Computed values

1. Ca$_2$LaTaN$_4$ (space group Pmn2$_1$), neutral calcium-on-tantalum antisite (Ca$_\text{Ta}$), 32-atom cell, from the pure elements: TPSS (remark: doubtful: it includes the strain energy of another functional's geometry) formation energy 7.28 eV
2. Na$_5$HCl$_4$ (space group R$\bar{3}$m): HSEsol theoretical smallest direct gap 5.264 eV
3. PdAgS$_4$ (space group P2/c): r2SCAN+SOC density of states within about 0.4 eV of the Fermi level 0.511 states/eV per atom
4. Ba$_2$Pd$_6$SnSb (space group C2/m): DFT-r2SCAN density of states within about 0.4 eV of the Fermi level 0.419 states/eV per atom
5. SrCuGaN (space group P4/nmm), (100) facet, 15.0 Å film: DFT-HSE06 work function 2.68 eV
6. delafossite copper(I) gallium oxide (space group R$\bar{3}$m), manganese dopant on a copper site (Mn$_\text{Cu}$), 25% Mn: DFT (LDA) net spin moment of the cell 4.098 μB, largest spin moment on one atom 4.084 μB
7. Zr$_2$FeSi$_2$ (space group C2/m), neutral iron-on-silicon antisite (Fe$_\text{Si}$) (9-fold site), 30-atom cell: DFT-r2SCAN density of states within about 0.4 eV of the Fermi level 0.646 states/eV per atom, spin polarisation near the Fermi level -15.78 %, net spin moment of the cell 10.56 μB, largest spin moment on one atom 2.334 μB
8. La$_6$IrO$_{12}$ (space group R$\bar{3}$), neutral missing oxygen atom (v$_\text{O}$) (next to 4 La), 38-atom cell: DFT-r2SCAN net spin moment of the cell 4 μB, largest spin moment on one atom 1.017 μB
9. PdCo$_3$SiGe$_3$ (space group Cm), platinum dopant on a palladium site (Pt$_\text{Pd}$), 1 in 4: r2SCAN+SOC (remark: doubtful: it includes the strain energy of another functional's geometry) substitution energy -0.11 eV
10. Mn5Ga6 (space group Immm), (001) surface, 17.7 Å film: MACE-MPA-0 (machine-learned potential) surface energy 1.16 J/m²
11. Ba2AuSb, (110) film, about 12 Å thick (on the ordered crystal's own axes), with As for the outermost Sb: MS0 ionization potential 2.87 eV
12. TaCrP (space group P-62m): DFT-PBEsol bulk modulus 265 GPa
13. In3AsSb2 (space group C2/m), (010) surface, 8.9 Å film: optB88-vdW work function 4.42 eV
14. TiFe$_2$Al$_5$ (space group I4/mmm): DFT-PBEsol (remark: doubtful: it relaxed to a cell whose proportions differ from the given one's by over 8%) bulk modulus 133 GPa
15. rubidium trichlorostannate (space group P2$_1$/m), (100) facet, 22.0 Å film: DFT-PBEsol surface energy 0.13 J/m²
16. EuFCl (space group P4/nmm), (100) facet, 10.1 Å film: DFT-HSE06 largest spin moment on one atom 6.731 μB
17. Ca$_2$RuIrSn$_4$ (space group Amm2), hafnium dopant on a calcium site (Hf$_\text{Ca}$) (next to 3 Ir and 10 Sn), 1 in 8: DFT-r2SCAN lattice constant a 7.593 Å, lattice constant b 4.292 Å, lattice constant c 10.77 Å, mean distance from the doped site to its 13 nearest neighbours 3.269 Å, change in volume per atom -1.702 %
18. Sc8SiAs3Te4 (space group R-3m): DFT (LDA) density of states within about 0.4 eV of the Fermi level 0.422 states/eV per atom
19. Zr$_2$PtSi$_2$Ge, (100) thin film, about 8 Å thick (on the ordered crystal's own axes): SG4 density of states within about 0.2 eV of the Fermi level 0.555 states/eV per atom
20. SrCa$_2$Ga$_2$ (space group I4/mmm): DFT (LDA) (remark: doubtful: it includes the strain energy of another functional's geometry) formation energy -0.30 eV per atom
21. Mg$_2$ZnSi, (010) thin film, about 8 Å thick (on the ordered crystal's own axes), with Ca for the outermost Mg: AM05 work function 2.47 eV
22. Au$_3$Al$_2$ (space group Pnma): MS-B86bl (remark: doubtful: it includes the strain energy of another functional's geometry) formation energy -0.44 eV per atom
23. Cs$_2$NaCrF$_6$ (space group Fm$\bar{3}$m), neutral missing cesium atom (v$_\text{Cs}$), 40-atom cell: r2SCAN+rVV10 net spin moment of the cell 11 μB, largest spin moment on one atom 2.353 μB
24. YZn$_2$Ga$_2$ (space group I4/mmm): DFT-HSE06 theoretical band gap 0.00 eV